According to PBEsol, trigonal CuCo2MnGe2 in P-3m1 (shear strain of +4.5% between the [1-100] and [0001] directions) has a magnetic moment of 0.59 μB per atom.
At the r2SCAN level, SnGeSi10 in Cm (-2% biaxial strain in the (100) plane) shows a calculated band gap of 0.55 eV.
According to PBEsol, orthorhombic KYCu2O4 in Amm2 has a lattice constant a of 3.836 Å, a lattice constant b of 3.461 Å, a lattice constant c of 15.88 Å, a density of 5.027 g/cm³ and a mean distance to the nearest neighbour of 1.981 Å.
At the rev-vdW-DF2 level, hexagonal WReTe4 in P-6m2 shows a density of states within about 0.2 eV of the Fermi level of 0.587 states/eV per atom.